We ran DFT (PBEsol) on rhombohedral intermetallic Nb2V3Fe (#166) and found that its electronic DOS in a window of about ±0.2 eV centered on the Fermi energy is 0.933 states/eV per atom, its isotropic shear modulus μ (Hill approximation) is 77.93 GPa, its isotropic Young's modulus in the Voigt–Reuss–Hill (VRH) scheme is 208.8 GPa, its elastic constant C11 is 313.2 GPa, its elastic constant C12 is 148.5 GPa and its elastic constant C13 is 178.4 GPa. We ran DFT (r2SCAN) on orthorhombic Li3RhO4 (lithium rhodium oxide) (#65) (remark: not the ground state) and found that its heat of formation is -1.61 eV/atom. We ran DFT-LDA on trigonal Cd2Hg2SeTe3 (#156) and found that its heat of formation is -0.25 eV/atom. When orthorhombic intermetallic FePb (#65) is calculated with DFT-LDA, the magnetic moment is 1.27 μ_B/atom.